Simulation summary

In2PBi (R3m, no. 160), in the In2PSb lattice
functional: PBEsol
calculated energy band gap: 0.0 eV

Ta4Pd3Pt3 (Cmmm)
functional: rev-vdW-DF2
remark: doubtful: it includes the strain energy of another functional's geometry
E_f: -0.5 eV per atom